First-principles data

According to hybrid DFT (HSE06), an O vacancy with added SH near the interface of amorphous Al$_{2}$O$_{3}$ on amorphous InGaZnO$_{4}$ (0.6 Å into the a-Al$_{2}$O$_{3}$ from interface 1) (remark: one site in one model; the passivant doesn't stay bonded at the defect; includes a wider rearrangement of the stack; an unsure charge correction; this method missed its lab check) has a +4/+3 trap level above the valence band edge of amorphous InGaZnO$_{4}$ of 1.18 eV.
At the hybrid DFT (HSE06) level, C on O's site near the interface of amorphous SiO$_{2}$ on amorphous InGaZnO$_{4}$ (model 2) (4.0 Å into the a-InGaZnO$_{4}$ from interface 1) (remark: one site in one model; a metastable level; the glass itself may hold the carrier; this method missed its lab check) shows a -1/-2 trap level above the valence band edge of amorphous InGaZnO$_{4}$ of 2.49 eV.